cubic PbZrO3 in Pm-3m
functional: PBEsol
energy at which optical absorption first reaches 10 per micrometre: 3.193 eV
reflectance at 589 nm: 24.11 %
refractive index at 589 nm: 2.930
extinction coefficient k at 589 nm: 0.000
refractive index at 193 nm: 2.215
extinction coefficient k at 193 nm: 2.187
experiment: PbZrO3 (Pbam): refractive index = 2.2 (at 589 nm, greatest principal value)

triclinic FInO3Se in P-1
functional: r²SCAN
energy at which optical absorption first reaches 10 per micrometre: 4.839 eV
reflectance at 589 nm: 9.237 %
refractive index at 589 nm: 1.873
extinction coefficient k at 589 nm: 0.000
refractive index at 193 nm: 2.103
extinction coefficient k at 193 nm: 0.803